DFT results

When the aqueous equilibrium [TaO(OH)4(H2O)]⁻ + C6H8O7 ⇌ [Ta(C6H5O7)(OH)3]⁻ + 3 H2O (ligand, in any protonation state: citrate) is calculated with PBE0-D3(BJ)/SMD//B3LYP-D4 with no outer waters (remark: not checked against measurements, and ωB97M-V/SMD's mean absolute error on binding constants is 8.1 log units), the logarithm of the equilibrium constant (log_10 K) at 25 °C is 22.3.